Simulation summary

r2SCAN ΔSCF on r2SCAN+rVV10 geometries predicts that a surface Zr atom (bonded to 6 O, and to N of the adsorbate; 1.3 Å below the adsorbate-free surface's top heavy atom) beside intact adsorbed SiH2(NEt2)2 on bare monoclinic ZrO2(-111) (coverage 0.75 per nm²) (remark: its lab check passed, but had no case like this; its calibration, in a metal, may not carry over; less sure for a transition metal in a compound) has an EB(Zr 3d5/2) (adsorbate-free surface E_vac = 0, calibrated to one experimental line) of 186.88 eV.